Calculated properties

With r²SCAN, we obtain for trigonal SrVZnF₆ [P312] a magnetic moment of 0.33 μB per atom.
Calculations on a rhombohedral CoPtNi₃(11-20) slab [R3m] (5.1 Å thick film) with r²SCAN yield a magnetic moment of 0.92 μB per atom.
With HSE06, we obtain for a (100)-oriented film of Co₃PtPd₂ (ca. 11 Å thick, in the ordered crystal's own setting, outermost Pd sites occupied by Cu) a magnetic moment of 1.17 μB per atom.
With HISS, we obtain for orthorhombic Mn₂ZrWO₈ [Cmmm] (remark: not the ground state) a magnetic moment of 0.67 μB per atom.
With r²SCAN, we obtain for a cubic Co₂AlSi(110) slab [Fm-3m] (5.9 Å thick film) a magnetic moment of 0.33 μB per atom.
With TM, we obtain for an atomically thin sheet of hexagonal Fe₃GeTe₂ [P6₃/mmc] (number of layers: 1) a magnetic moment of 1.08 μB per atom.
Calculations on tetragonal MnFe₂CoPt₂ [P4mm] with PBEsol+SOC (remark: doubtful) yield a magnetic moment of 0.91 μB per atom.
With r²SCAN, we obtain for the (010) surface of Sc3CoCu2 [Cmmm] (6.7 Å film) a magnetic moment of 0.00 μB per atom.
Calculations on tetragonal MnPd₈ [I4/mmm] with WC yield a magnetic moment of 0.54 μB per atom.
Calculations on wolframite-type FeVO4 [P2/c] with HSE06 (remark: not the ground state) yield a magnetic moment of 0.83 μB per atom.
Calculations on the (110) surface of MoMnFeAl [F-43m] (4.1 Å film) with r²SCAN (remark: doubtful) yield a magnetic moment of 1.00 μB per atom.
Calculations on Zr2Co3Ni3 [Pmmm] with BEEF-vdW yield a magnetic moment of 0.29 μB per atom.